KCuC$_2$ (space group No. 123) was studied in MACE-MPA-0 (machine-learned potential), where its G$_{Hill}$ equals 17.58 GPa, its VRH-averaged elastic modulus E equals 45.93 GPa, its C$_{11}$ equals 41.80 GPa, its C$_{12}$ equals 21.40 GPa, its C$_{13}$ equals 1.94 GPa and its C$_{33}$ equals 314.6 GPa.

Within r²SCAN, HgAu$_5$Cu$_2$ (space group No. 139) is found to have a ρ$_{calc}$ of 16.47 g/cm^3, a mean distance to the closest neighbouring atom of 2.841 angstrom, an a-axis length of 5.681 angstrom, a c-axis lattice parameter of 8.201 angstrom, a mean nearest-neighbour (NN) distance of gold for a coordination number of 12 of 2.860 angstrom and a mean nearest-neighbour (NN) distance of mercury for a coordination number of 12 of 2.860 angstrom.

KNa$_2$Au$_3$SbP (space group No. 160) (+0.8% biaxial strain parallel to (0001)) was studied in PBEsol, where its wavenumber of the lowest-lying optical phonon at the Brillouin zone centre (negative if imaginary) equals 38.78 cm⁻¹.

BaMgAl$_3$ (space group No. 119) (uniaxial [100] strain of +1%) was studied in PBEsol, where its near-Fermi-level density of states (DOS, window half-width ≈ 0.2 eV) equals 0.365 states/eV per atom, its strain energy per atom equals 0.536 meV/atom and its σ (uniaxial, tension positive) equals 0.711 GPa.

Within LDA, Hg2Ge2P3As (space group C2) is found to have a V/N of 23 A^3/atom.

Within PET-OMat-S (machine-learned potential), Nb$_2$PtAl$_3$ (space group No. 194) is found to have a wavenumber of the lowest-lying optical phonon at the Brillouin zone centre (negative if imaginary) of 78.91 cm⁻¹.

GaAl$_3$As$_2$BiSb (space group No. 8) was studied in PBEsol, where its ΔH$_f$ equals -0.2 eV per atom.

Within HSE06, Na$_2$Ag$_2$TiS$_4$ (space group No. 21) is found to have a V/N of 25 A^3/atom.